Computed values

| compound | symmetry | system | theory | result |
|---|---|---|---|---|
| In<sub>3</sub>Al<sub>3</sub>P<sub>4</sub>As<sub>2</sub> | No. 8 | under biaxial strain of +0.8% in the (010) plane | PBEsol | lattice constant a 15.15 Å; lattice constant b 4.033 Å; lattice constant c 9.737 Å; density 4.056 g/cm³; mean distance to the nearest neighbour 2.436 Å; shortest distance from P to its first shell of neighbours 2.370 Å |
| La2RuScO6 | P4/mmm | at 3 GPa | PBEsol | lattice constant a 3.947 Å; lattice constant c 7.923 Å; density 6.995 g/cm³; mean distance to the nearest neighbour 2.129 Å; mean distance from the Sc site to its 6 nearest neighbours 1.984 Å |
| GaAlO3 | Cm | -0.75% biaxial strain in the (001) plane | PBEsol | lattice constant a 11.97 Å; lattice constant b 2.959 Å; lattice constant c 5.746 Å; density 4.861 g/cm³; mean distance to the nearest neighbour 1.823 Å; shortest distance from O to its first shell of neighbours 1.777 Å |
| In<sub>3</sub>As<sub>2</sub>Sb | No. 8 | - | PBEsol | lattice constant a 22.92 Å; lattice constant b 4.416 Å; lattice constant c 7.624 Å; density 5.620 g/cm³; mean distance to the nearest neighbour 2.665 Å |
| W<sub>3</sub>GeSi<sub>5</sub> | No. 44 | under biaxial strain of +0.8% in the (001) plane | PBE | lattice constant a 3.275 Å; lattice constant b 9.836 Å; lattice constant c 7.909 Å; density 9.967 g/cm³; mean distance to the nearest neighbour 2.601 Å; shortest distance from Ge to its first shell of neighbours 2.639 Å |
| Co4NiSi10 | I4/m | - | PBEsol | lattice constant a 8.407 Å; lattice constant c 5.327 Å; density 5.075 g/cm³; mean distance to the nearest neighbour 2.298 Å; shortest distance from Ni to its first shell of neighbours 2.324 Å; longest distance from Ni to its first shell of neighbours 2.324 Å |
| Sr<sub>3</sub>CuFe<sub>2</sub>O<sub>6</sub> | No. 123 | under biaxial strain of -1.6% in the (001) plane | PBEsol | lattice constant a 3.793 Å; lattice constant c 10.53 Å; density 5.856 g/cm³; mean distance to the nearest neighbour 2.060 Å; shortest distance from O to its first shell of neighbours 1.896 Å; longest distance from O to its first shell of neighbours 1.897 Å |
| ordered TiCl<sub>1.5</sub>Br<sub>1.5</sub> | - | sheet | PBEsol | lattice constant a 6.032 Å; lattice constant b 10.63 Å; mean distance to the nearest neighbour 2.433 Å; height between the outermost atoms 3.056 Å; shortest distance from Ti to its first shell of neighbours 2.362 Å; longest distance from Ti to its first shell of neighbours 2.581 Å |